DFT results

Compound	Symmetry	System	Theory	Remark	Result
gallium(III) oxide	-	(0001) film, approx. thickness 9 Å, Y instead of the outermost Ga	PBE	doubtful	thickness between the outermost atoms 8.172 Å
Sb2SeTe2	-	As replacing Te (6-fold site) in a sheet, 12.5% As doping	PBEsol	-	thickness between the outermost atoms 7.239 Å; avg. dopant–NN distance (6 neighbors) 2.973 Å; relative change in area per atom -1.932 %
BiSb3Se3Te3	-	neutral Se vacancy (next to 1 Bi and 5 Sb) in a sheet, 20-atom cell	PBEsol	-	thickness between the outermost atoms 7.076 Å; average displacement of first-nearest-neighbor atoms away from the defect site -0.130 Å; largest displacement of a host atom 0.277 Å
W2S3Se	-	neutral antisite Se on the S sublattice (site 3 of 3) in a sheet, 36-atom supercell	PBEsol	-	thickness between the outermost atoms 3.481 Å; average displacement of first-nearest-neighbor atoms away from the defect site 0.005 Å; largest displacement of a host atom 0.045 Å
Al2TeSe	-	neutral Te vacancy in a sheet, 36-atom supercell	r2SCAN	-	thickness between the outermost atoms 5.322 Å; average displacement of first-nearest-neighbor atoms away from the defect site -0.373 Å; largest displacement of a host atom 0.465 Å
ScSbSeTe2	-	neutral antisite Te on the Se sublattice in a sheet, 35-atom supercell	r2SCAN	-	thickness between the outermost atoms 7.239 Å; average displacement of first-nearest-neighbor atoms away from the defect site 0.029 Å; largest displacement of a host atom 0.054 Å
tungsten telluride	-	Bi replacing W in a sheet, with 25% bismuth and -0.75% equibiaxial strain in the sheet plane	PBE	-	thickness between the outermost atoms 4.696 Å; avg. dopant–NN distance (6 neighbors) 3.096 Å; relative change in area per atom 0.000 %
NbMoReS6	-	neutral S vacancy (next to 2 Mo and 1 Nb) in a sheet, 27-atom supercell	r2SCAN	-	thickness between the outermost atoms 3.186 Å; average displacement of first-nearest-neighbor atoms away from the defect site -0.016 Å; largest displacement of a host atom 0.074 Å
BiIr2NbS8	-	neutral S vacancy (site 5 of 8) in a sheet, 36-atom supercell	r2SCAN	-	thickness between the outermost atoms 3.263 Å; average displacement of first-nearest-neighbor atoms away from the defect site -0.094 Å; largest displacement of a host atom 0.400 Å
Ga2SeS	-	neutral Ga-on-Se antisite in a sheet, 36-atom cell	PBE	-	thickness between the outermost atoms 4.859 Å; average displacement of first-nearest-neighbor atoms away from the defect site 0.192 Å; largest displacement of a host atom 0.219 Å
FePTe3	-	neutral antisite P on the Te sublattice in a sheet, 30-atom supercell	PBE	-	thickness between the outermost atoms 3.094 Å; average displacement of first-nearest-neighbor atoms away from the defect site -0.095 Å; largest displacement of a host atom 0.165 Å
VSn2S6	C2/m	sheet, 2 layers	PBE+D3(BJ)	-	thickness between the outermost atoms 8.891 Å; avg. interlayer spacing 5.636 Å
AgCu3O2	-	(0001) film, thickness ≈ 12 Å, indices referred to the ordered cell	PBE	doubtful	thickness between the outermost atoms 11.27 Å
MoS2	-	neutral S-on-Mo antisite in a sheet, under -2.4% of biaxial strain in its plane, 36-atom cell	PBE	-	thickness between the outermost atoms 3.197 Å; average displacement of first-nearest-neighbor atoms away from the defect site 0.042 Å; largest displacement of a host atom 0.079 Å
LaBiI6	-	neutral La-on-Bi antisite in a sheet, 32-atom cell	PBE	-	thickness between the outermost atoms 3.746 Å; average displacement of first-nearest-neighbor atoms away from the defect site 0.064 Å; largest displacement of a host atom 0.135 Å
In2TeSe	-	P replacing Te in a sheet, 11.1% P doping	PBE	-	thickness between the outermost atoms 5.503 Å; avg. dopant–NN distance (3 neighbors) 2.524 Å; relative change in area per atom -0.093 %
niobium diselenide	-	neutral Se vacancy in a sheet, 36-atom supercell	PBEsol	-	thickness between the outermost atoms 3.415 Å; average displacement of first-nearest-neighbor atoms away from the defect site 0.261 Å; largest displacement of a host atom 0.571 Å
germanium monohydride	P-3m1, no. 164	sheet, 1-layer	r2SCAN+rVV10	-	thickness between the outermost atoms 3.815 Å; lattice constant a 3.997 Å
strontium hydride	-	(001) film, approx. thickness 14 Å, Br instead of the outermost H	PBEsol	-	thickness between the outermost atoms 14.90 Å; distance from a substituted site to the nearest host atom in the film 2.943 Å
Al5Ga3Te4Se4	-	neutral Se vacancy (site 2 of 3) in a sheet, 32-atom supercell	PBEsol	-	thickness between the outermost atoms 5.443 Å; average displacement of first-nearest-neighbor atoms away from the defect site 0.164 Å; largest displacement of a host atom 1.107 Å
BiSbTe3	-	neutral antisite Bi on the Sb sublattice in a sheet, 20-atom supercell	PBEsol	-	thickness between the outermost atoms 7.485 Å; average displacement of first-nearest-neighbor atoms away from the defect site 0.059 Å; largest displacement of a host atom 0.086 Å
molybdenum ditelluride	-	As replacing Te in a sheet, 12.5% As doping	r2SCAN	-	thickness between the outermost atoms 3.710 Å; avg. dopant–NN distance (3 neighbors) 2.530 Å; relative change in area per atom -1.768 %
GeBi2Te4	-	neutral antisite Bi on the Te sublattice (6-fold site) in a sheet, 28-atom simulation cell, biaxially strained in-plane by +1%	PBEsol	-	thickness between the outermost atoms 10.86 Å; average displacement of first-nearest-neighbor atoms away from the defect site -0.012 Å; largest displacement of a host atom 0.060 Å
WMoS4	-	neutral antisite S on the W sublattice in a sheet, 36-atom supercell	PBE	-	thickness between the outermost atoms 3.157 Å; average displacement of first-nearest-neighbor atoms away from the defect site 0.067 Å; largest displacement of a host atom 0.111 Å
GeCrTe3	-	neutral antisite Te on the Cr sublattice in a sheet, 30-atom supercell	r2SCAN	-	thickness between the outermost atoms 3.749 Å; average displacement of first-nearest-neighbor atoms away from the defect site 0.242 Å; largest displacement of a host atom 0.244 Å
In2AsBi	-	Se replacing As in a sheet, 11.1% Se doping	r2SCAN	-	thickness between the outermost atoms 3.734 Å; avg. dopant–NN distance (4 neighbors) 2.839 Å; relative change in area per atom 2.071 %
W2MoS6	-	neutral S vacancy (next to 2 Mo and 1 W) in a sheet, 27-atom supercell	PBEsol	-	thickness between the outermost atoms 3.198 Å; average displacement of first-nearest-neighbor atoms away from the defect site -0.016 Å; largest displacement of a host atom 0.066 Å
Pb3SiC2	-	neutral antisite Pb on the Si sublattice in a sheet, 24-atom supercell	PBEsol	-	thickness between the outermost atoms 9.665 Å; average displacement of first-nearest-neighbor atoms away from the defect site 0.167 Å; largest displacement of a host atom 0.714 Å
BiInBr6	-	neutral Bi vacancy in a sheet, 32-atom simulation cell, biaxially strained in-plane by +2.4%	PBEsol	-	thickness between the outermost atoms 3.291 Å; average displacement of first-nearest-neighbor atoms away from the defect site -0.329 Å; largest displacement of a host atom 0.422 Å
CaF2	-	(111) film, about 9 Å thick	r2SCAN	doubtful	thickness between the outermost atoms 7.958 Å
Bi4Sb2Te9	-	neutral Bi-on-Te antisite (next to 3 Bi) in a sheet, 30-atom cell	r2SCAN	-	thickness between the outermost atoms 7.791 Å; average displacement of first-nearest-neighbor atoms away from the defect site -0.109 Å; largest displacement of a host atom 0.162 Å
In2Ga4SeS5	-	neutral Ga vacancy (site 3 of 4) in a sheet, 36-atom supercell	r2SCAN	-	thickness between the outermost atoms 5.388 Å; average displacement of first-nearest-neighbor atoms away from the defect site -0.665 Å; largest displacement of a host atom 1.167 Å